DFT results

When Fe on C's site in 4H-SiC (P63mc) (4H polytype, quasi-cubic (k) C site, charge +2, 2 unpaired electrons, Fe relaxed off the site) is calculated with PBEsol (remark: from a small supercell, whose images affect the defect strongly; rough, as it relaxed to another structure than r2SCAN's; that move may be an artifact of one k-point), the interatomic distance from Fe to each of its 2 nearest C among the neighbours of Fe and of its original site is 2.05 Å, the d(Fe–C) for the 3rd closest C neighboring Fe or its starting site is 2.09 Å, the interatomic distance from Fe to each of its 2 nearest Si among the neighbours of Fe and of its original site is 2.17 Å, the d(Fe–Si) for the 3rd closest Si neighboring Fe or its starting site is 2.17 Å, the Fe–Si distance (4th nearest Si among the neighbors of Fe and of its original site) is 2.47 Å and the Fe–Si distance (5th nearest Si among the neighbors of Fe and of its original site) is 3.44 Å.